First-principles data

ZnTe (zinc telluride), (110) facet, 8.6 Å film
functional: PBE0@PBE
calculated minimum direct band gap: 3.451 eV
measured: bulk ZnTe (zincblende, F-43m): band gap = 2.3 eV

PbF2 (plumbous fluoride) (space group No. 92), (001) facet, 6.0 Å film
functional: HSE06@PBE
E_vac − E_VBM: 7.07 eV

rutile GeO2 (space group P42/mnm), F substituting for O, 1 in 16
functional: DFT-PBE
ΔE_sub: 0.56 eV

ε-tantalum(III) nitride (space group No. 189), (10-10) facet, 16.6 Å film
functional: DFT-PBE
E_vac − EF: 4.39 eV
measured: TaN (phase not stated): work function = 4.3 eV (film, approximate, gate metal)